DFT results

Al$_8$SbAs$_7$ in F$\bar{4}$3m, substitutional Cl on the As site (ClAs), ordered alloy, Wyckoff 24g, coordinated by 4 Al at an average distance of 2.47 Å, most favourable growth limit, chemical potentials relative to the elemental phases of -2.37 eV (Cl) and -1.25 eV (As)
functional: r²SCAN with HSE06 band edges
remark: the defect may not keep this charge in a larger cell; not checked against measurements
formation energy at the VBM for charge state -1: 4.33 eV

amorphous La$_2$Si$_2$O$_7$ network, reaction Si-O + HCl → Si-Cl + H-O of one molecule with one Si-O bond, for cleavage of one typical Si–O bond of length 1.69 Å, Si center bound to 4 O, departing O bound to 2 Si and 1 La, angles at O of 90° and 135° to the bond
functional: r²SCAN+rVV10
remark: a learned potential made the glass; other bonds change too; includes a lasting rearrangement of the glass
zero-point energy correction to the pre-reaction complex energy (relative to the free gas and the empty glass): 0.09 eV
ZPE-corrected minus uncorrected reaction energy (both measured from the free gas and the empty glass): 0.16 eV

Co(EtCp)2 adsorbed on Si-terminated CoSi2(111) precovered with 8.1 H per nm², surface cell area 1.49 nm²
functional: optB88-vdW//rev-vdW-DF2
remark: the same calculation in rev-vdW-DF2 missed its lab check on clean surfaces; the layer has a lower arrangement that the search missed
surface binding energy of the adsorbate, E$_b$ (negative if bound): -1.61 eV

amorphous HfO$_2$ with one added Ca atom, q = +2 e, averaged over the simulation cells
functional: DFT-r2SCAN
remark: a learned potential made the glass
Bader charge of Ca in the initial state of the migration: 1.60 e
net spin moment at the initial site of the migration path: 0.0 Bohr magnetons
NN distance of Ca (initial state, IS, of the migration path): 2.25 Å
network deformation energy of the glass in the initial configuration of the diffusion hop: 2.35 eV

α-cristobalite SiO$_2$(101) slab bearing 4.9 single silanols (≡Si-OH) per square nanometer of surface, band of the Si-O stretch of O bonded to Al and Si (mixed with the Al-O stretch of O bonded to Al and Si; one mode per cell) at the reacting site before the step Al-O-H* + HfCl4 → Al-O-HfCl3* + HCl (earlier: AlMe3 monomer binds at O-H and loses Me as CH4, then H2O replaces the grafted group's Me with OH, releasing CH4 (twice)), cell area 1.6 nm²
functional: r²SCAN+rVV10
⟨d⟩ of the stretching bonds: 1.589 Å
longitudinal interatomic force constant (Cartesian IFC) of the bond: 32.1 eV/Å²
fraction of the band's vibrational character from the assigned motion: 60 %

β-Si$_3$N$_4$(0001) (NH$_2$: 6.0 nm⁻², NH: 6.0 nm⁻²), band of the N-H stretch of hydrogen-bonded NH2 bonded to Hf and Si (the lower in wavenumber of 2 such; one mode per cell) at the reacting site before the step N-HfCl2(NH2)* + NH3 → N-HfCl(NH2)2* + HCl (earlier: HfCl4 binds at N-H and loses Cl as HCl, then NH3 replaces the grafted group's Cl with NH2, releasing HCl), cell area 1.5 nm²
functional: r²SCAN+rVV10
⟨d⟩ of the stretching bonds: 1.034 Å
longitudinal interatomic force constant (Cartesian IFC) of the bond: 33.3 eV/Å²
H···N hydrogen-bond length: 2.00 Å

bare (001) surface of monoclinic HfO$_2$, S atom (bonded to 6 F) of intact adsorbed SF6, surface coverage 0.95 nm⁻²
functional: r²SCAN+rVV10
remark: the surface is metastable, as it has a lower form
length of the shortest sulfur–fluorine bond: 1.56 Å
longest S–F bond length: 1.64 Å
z coordinate relative to the highest non-hydrogen atom of the slab without adsorbate: 2.6 Å

Cu(hfac)(cod)* → Cu(cyclo[CH$_2$CH$_2$CHCHCH$_2$CHCHCH])(hfac)* + H* step on the aluminum-terminated θ-CuAl$_2$(001) surface precovered with 3.8 CH$_3$ per nm², 1.83 nm² cell, cod: 1,5-cyclooctadiene, hfac: hexafluoroacetylacetonate
functional: harmonic transition-state theory on r²SCAN+rVV10//rev-vdW-DF2
remark: the same calculation in rev-vdW-DF2 missed its lab check on clean surfaces' barriers; the surface itself rearranges; the search may have missed a lower arrangement of the layer; may be too fast, as any rise to the separated fragments isn't counted
log10(reaction probability per collision from the gas) at 300 °C, site blocking by the layer ignored: 0.0

reaction RhH(CO)$_4$* + O* → RhH(CO)$_3$* + CO$_2$* on Rh(111) precovered with 10.2 O per nm², surface cell area 1.57 nm²
functional: r²SCAN+rVV10//rev-vdW-DF2
remark: the same calculation in rev-vdW-DF2 missed its lab check on clean surfaces' barriers; it may split as it lands; the barrier may be too high, as the path starts above the reactants' lowest state; the slab's lower magnetic state isn't used
energy barrier measured from the isolated adsorbed reactants: 1.99 eV

beta-gallium oxide, substitutional Bi on the Ga site (BiGa), charge +1, spin 1/2, on the Ga site with 6 O at a mean 2.00 Å, about Cs symmetry, nucleus: O with 3 Ga at 1.89 to 2.12 Å and 1 Bi at 2.25 Å, 2.25 Å from the atom with the most spin, mean of 2 alike
functional: DD-PBE0 on HSE06 geometries
¹⁷O Fermi contact term: -48.1 MHz
anisotropic ¹⁷O hyperfine coupling constant b (A∥ = a + 2b): -15.8 MHz
¹⁷O C$_Q$: -2.05 MHz
spin-up minus spin-down electron count in the atom's Voronoi cell: 0.091 electrons

clean α-Al$_2$O$_3$(1$\bar{1}$02) surface, ordered monolayer of the thiol C18H38S (R-SH → RS* + H*, R = octadecyl, H* on a surface anion), 2.74 molecules/nm², 2 per cell
functional: rev-vdW-DF2
remark: this kind of calculation missed its lab check; such tilts were far too large
average cant angle of the tails, measured from the surface normal: 60.5 degrees

the gas-phase abstraction IrH(CO)4 + O → Ir(CO)4 + OH
functional: ωB97M-V//ωB97X-D3(BJ)
Eckart transmission coefficient for the highest-energy transition state at 100 °C: 1
Eckart transmission coefficient for the highest-energy transition state at 200 °C: 1
Eckart transmission coefficient for the highest-energy transition state at 300 °C: 1
Eckart transmission coefficient for the highest-energy transition state at 400 °C: 1

In-Ga-Zn oxide (amorphous, 2:3:1 metal atomic ratio), In atom (neighbours O at 2.11, 2.12, 2.17, 2.27 and 2.30 Å; H at 1.98 Å; nearest metal In at 3.18 Å; 1.97 Å from the defect) at an O vacancy holding one H (charge +1; as H on metal; the missing O was bonded to 3 In; nearest metals In at 2.0 Å, In at 2.1 Å, In at 2.4 Å, Ga at 3.1 Å and Zn at 3.3 Å)
functional: LAK on r²SCAN geometries
remark: such values missed their lab check, which had only other elements; a learned potential made the glass
QCC C_Q for In-115: -205 MHz
electric field gradient asymmetry parameter: 0.69

reactant adduct of the vapor-phase abstraction step WOF$_4$ + SiCl$_3$ → WOF$_3$ + SiCl$_3$F, spin multiplicity 2
functional: PBE0-D3(BJ)//ωB97X-D3(BJ)
remark: not checked against measurements; strong spin-orbit coupling is left out
relative enthalpy at 298 K (vs. separated reactants): -20.4 kJ/mol

cubic yttrium oxide in Ia$\bar{3}$, substitutional Fe on the Y site (FeY), site 8a, first shell 6 × O at 2.28 Å on average, in the dopant's best-case growth limit, with Fe at -2.75 eV and Y at -8.04 eV versus their elemental reference phases
functional: r²SCAN with HSE06 band edges
remark: not checked against measurements
formation energy at the VBM for charge state +2: -1.38 eV
formation energy at the VBM for charge state +1: -0.23 eV
formation energy at the VBM for charge state 0: 1.23 eV
formation energy at the VBM for charge state -1: 4.87 eV
formation energy at the VBM for charge state -2: 10.15 eV
formation energy at the VBM for charge state -3: 16.10 eV

one Zr atom on a free-standing GaSe monolayer missing one Se atom from its upper face
functional: rev-vdW-DF2 on r²SCAN+rVV10 geometries
remark: the same calculation in r2SCAN+rVV10 missed its lab check; a lower state that displaces an atom of the sheet isn't counted
E$_{bind}$ at the most favourable binding site, free-atom reference, positive when bound: 5.77 eV
relative energy of the deepest site (zero: adatom on pristine sheet): -0.55 eV

amorphous indium-gallium oxide (3:1 In:Ga), random atom, defect-free
functional: LAK ΔSCF on r²SCAN geometries
remark: not checked against measurements; a learned potential made the glass
average O 1s chemical shift from the mean oxygen binding energy in the defect-free film (64 sites): 0.11 eV
O 1s core-level shift (CLS) from the mean O 1s BE of the defect-free film, minimum across 64 sites: -0.74 eV
highest of 64 site-resolved oxygen 1s binding-energy shifts, with the oxygen mean in the defect-free film taken as zero: 1.02 eV
dispersion (1 s.d.) of oxygen 1s core-level shifts among 64 sites: 0.38 eV
site-averaged oxygen 1s core-electron binding energy shift (ΔCEBE) for the 12 sites bonded to 2 indium and 1 gallium atoms, relative to the oxygen mean in the defect-free film: 0.16 eV
site-averaged oxygen 1s core-electron binding energy shift (ΔCEBE) for the 6 sites bonded to 2 indium and 2 gallium atoms, relative to the oxygen mean in the defect-free film: 0.34 eV

Ru(0001), with a full layer of H in fcc hollows, N atom (in C16H41HfN4, which has no bond to the surface; bonded to H, 2 C and Hf) of reacted Hf(NEt2)4 (turned into C16H41HfN4 (with H from the slab, with no bond to the surface)), coverage 0.63 per nm²
functional: RPBE ΔSCF on r²SCAN+rVV10 geometries
remark: not checked against measurements; other products may be lower; the hole is probably overscreened in this small cell
core-level N 1s binding-energy shift (relative to N bonded to 2 C and Hf in gaseous Hf(NEt2)4, after adding the adsorbate-free surface's work function): 3.18 eV

otherwise H-covered Ge(001)-2×1, reaction SnH2* → Sn* + H2(g) (elimination from an adsorbed fragment; the group's H leaves with one of its own H atoms) bridging neighbouring atoms of two dimers in one row (Ge and Ge), 2.56 nm² cell
functional: rev-vdW-DF2//r²SCAN+rVV10
remark: not checked against measurements
net reaction energy to the desorbed, separated products: -0.18 eV
pre-desorption reaction energy (to adsorbed products): 0.16 eV

periodic (100) heterostructure of rutile-structured TiO$_2$ and SnO$_2$, 7/1 cation-plane stacking, zero stress, P2/m symmetry
functional: r²SCAN+rVV10
remark: not checked against measurements; the rutile cell can't hold a distortion that may lower it
mean Ti–X distance (X = bonded atom): 1.959 Å
minimum Ti bond distance d$_{min}$: 1.947 Å
effective number of neighbours coordinating titanium: 6
largest titanium shift from the ideal position: 0.10 Å
mean Sn–X distance (X = bonded atom): 2.035 Å
minimum Sn bond distance d$_{min}$: 2.019 Å

coherently strained Al$_{0.25}$Ga$_{0.75}$N on GaN(0001), N atom (bonded to 3 Ga at 1.91 to 1.97 Å and 1 Al at 1.93 Å; 2.3 Å from the defect's centre; 1.6 Å into the Al0.25Ga0.75N from the interface at the N face (000-1) of GaN) at interstitial H (charge -1; 0.3 Å into the Al0.25Ga0.75N from the interface at the N face (000-1) of GaN) in a stack
functional: DFT-HSE06
remark: one small model of the interface; the alloy is an ordered stand-in
nitrogen partial atomic charge (IAO scheme, ground state): -0.92 e

Ta$_4$N$_5$ in I4/m, substitutional Os on the N site (OsN), lowest-energy inequivalent site
functional: DFT-r2SCAN
remark: not checked against measurements
E$_{sol}$(Os) vs. bulk Os and N$_2$: 5.25 eV

a-InGaZnO$_4$ slab with a surface OH concentration of 6.9 per nm², reaction O-H* + ZrCl4 → O-ZrCl3* + HCl (first ligand exchange), 1.16 nm² supercell
functional: RPBE//r²SCAN+rVV10
remark: not checked against measurements; one patch of a glass that a learned potential made; other bonds change too
ΔE$_{rxn}$ (separated reactants → separated products): -0.23 eV
ΔE (separated reactants → adsorbed products, before desorption): -0.16 eV
gaseous product desorption energy: -0.08 eV

amorphous gallium-zinc oxide (1:1 Ga:Zn), Ga atom (neighbours O at 1.83, 1.85, 1.86 and 1.88 Å; nearest metal Ga at 3.02 Å; 4.72 Å from the defect) at an O vacancy holding one H (charge 0; as H on metal; the missing O was bonded to 2 Ga and 2 Zn; nearest metals Zn at 1.8 Å, Ga at 2.1 Å, Zn at 2.6 Å, Ga at 2.8 Å and Zn at 3.1 Å)
functional: LAK on r²SCAN geometries
remark: a learned potential made the glass; it may ionize in a larger cell; this form is never the stable one in HSE06
N$_s$↑ − N$_s$↓ in the atom's PAW sphere: 0.004 electrons
p spin population ρ$_p$ inside the atom's PAW sphere: -0.001 electrons
d-projected spin population within the atomic PAW sphere: 0.000 electrons